Simulation summary

PBE0 predicts that neutral V_N (next to 1 Al and 3 B) in AlBN₂ [R3m] (supercell of 28 atoms) (remark: doubtful: the moment doesn't fit the electron count, so bands are partly filled on this k-mesh) has a calculated widest band gap in the vicinity of the Fermi level of 1.107 eV, a calculated energy of the lowest unoccupied state relative to the highest occupied state of 0.000 eV, a total spin moment per cell of 0.750 μ_B and a maximum atom-resolved spin moment of 0.082 μ_B. PBE predicts that ordered WS₁.₅Te₀.₅ [P3m1] has a calculated widest band gap in the vicinity of the Fermi level of 0.479 eV and a calculated energy of the lowest unoccupied state relative to the highest occupied state of 0.479 eV.